Simulation summary

| compound | case | functional | remark | result |
|---|---|---|---|---|
| bare (110) face of tungsten | tetrakis(tert-butoxo)hafnium adsorbed on a full inhibitor layer of butanethiol (bound by BuSH → C4H9S* + ½ H2; 6.1 per nm²), less one molecule per cell,, in-plane cell area 1.48 nm² | r²SCAN+rVV10 | not checked against measurements; the reference layer relaxed to a lower form | molecular adsorption energy (negative if bound) -0.94 eV |
| TiN(100) (clean surface) | Mo(CO)6 adsorbed on a full inhibitor layer of N,N-dimethylaniline (bound by PhNMe2 → C8H10N* + ½ H2; 2.2 per nm²), less one molecule per cell,, in-plane cell area 1.78 nm² | transition-state theory on optB88-vdW//r²SCAN+rVV10 | not checked against measurements; its electronic state is in doubt; with estimated vibrations | Arrhenius E_des for intact molecular desorption at 250 °C 1.55 eV; 150 °C rate constant for desorption as the intact molecule, as log10(k/s⁻¹) 0.5; 250 °C rate constant for desorption as the intact molecule, as log10(k/s⁻¹) 4.0; 350 °C rate constant for desorption as the intact molecule, as log10(k/s⁻¹) 6.4 |
| amorphous HfO₂ with 6.7×10¹⁴ OH/cm² | reaction [C7H8N]* + HfCl4 → Cl* + [C7H8N]HfCl3 at a full inhibitor layer of p-toluidine (bound by toluidine + OH* → C7H8N* + H2O; 4.2 per nm²), in-plane cell area 1.19 nm² | ωB97M-V//r²SCAN+rVV10 | not checked against measurements; an unconfirmed saddle; one patch of a glass that a learned potential made | apparent activation energy relative to the separated reactants 0.60 eV; activation barrier from the adsorbed state 1.05 eV |
| NH₂-terminated α-cristobalite SiO₂(101) (4.9 NH₂/nm²) | reaction N-H* + MoOCl4 → N-MoOCl3* + HCl, 1.63 nm² supercell, gas pressure 10 Pa | transition-state theory on optB88-vdW//r²SCAN+rVV10 | not checked against measurements; the adsorbed by-product has given its proton to another atom; the slab has a lower form; the surface is metastable, as it has a lower form | Arrhenius-form activation energy for release of the gaseous product from the surface at 250 °C 0.83 eV; log10 k_des (k_des in s⁻¹) for the gaseous product at 250 °C 8.5 |
| bare (0001) face of ruthenium | bis(hexafluoroacetylacetonato)copper adsorbed on a full inhibitor layer of (dimethylamino)trimethylsilane (bound by SiMe3(NMe2) → SiC5H14N* + ½ H2; 1.9 per nm²), 1.57 nm² supercell, gas pressure 10 Pa | transition-state theory on optB88-vdW//r²SCAN+rVV10 | not checked against measurements; the adsorbed precursor is ionized, so this holds only at about one per cell; with estimated vibrations | log10 of the equilibrium fractional coverage by the intact molecule at 250 °C, ignoring reactions -0.4 |